DFT-HSE06 gives Mo on B's site in BN [F-43m] (remark: less sure for a partly filled d or f shell; the host's gap may be too narrow) a (2+/1+) double donor level above the valence band of 0.53 eV, a (2+/1+) double donor level below the conduction band of 5.26 eV, a (1+/0) donor level above the valence band of 3.71 eV, a (1+/0) donor level below the conduction band of 2.08 eV, a (0/1-) acceptor level above the valence band of 5.33 eV and a (0/1-) acceptor level below the conduction band of 0.46 eV.